Calculated properties

compound  case  method  remark  electric quadrupole coupling constant C_Q of the ²H nucleus [MHz]  quadrupole asymmetry parameter η
a-InGaZnO4 at a low density of 4.75 g/cm³  H atom (of a hydroxyl; nearest O at 0.972 and 2.32 Å; its O has Zn at 1.91 Å (which has 3 O), Ga at 1.95 Å (4 O)) at interstitial H (charge +1; as a hydroxyl; nearest metals Zn at 2.4 Å, Ga at 2.5 Å, Zn at 2.7 Å, Zn at 3.3 Å and Zn at 3.3 Å)  DFT-r2SCAN  such values missed their lab check, which had only other elements; a learned potential made the glass; includes a lasting rearrangement of the glass  0.279  0.07